crystal  space group  functional  result
VCuGaAl  #47  DFT (r2SCAN)  unscreened plasma energy of the conduction electrons 4.15 eV; unscreened plasma energy (minimum over polarisation directions) 4.07 eV; ħω of the lowest plasmon 17.58 eV; total solar absorptance of an opaque surface 52 %; fraction of daylight transmitted by a 10-nm-thick film 26 %; spectral width of the indefinite-permittivity range 0.00 eV
Cs2KMg2Br7  I4/mmm  r²SCAN+rVV10  principal EFG component Vzz at the Cs site -0.48 ×10²¹ V/m²; EFG asymmetry parameter η at the Cs site 0.00; magnitude of the Cs quadrupole coupling constant 0.040 MHz; position of the highest-frequency peak in the cesium NQR spectrum 0.009 MHz; principal EFG component Vzz at the K site 0.104 ×10²¹ V/m²; EFG asymmetry parameter η at the K site 0.00
Cu3ScO6  #65  DFT (r2SCAN)  largest spin magnetic moment in an atom-centered sphere 0.92 Bohr magnetons; energy difference E_non-AM − EAM between the most stable non-altermagnetic and altermagnetic orders -28 meV per magnetic atom
InTi4Te8  #160  r²SCAN+rVV10  mass density 5.94 g cm⁻³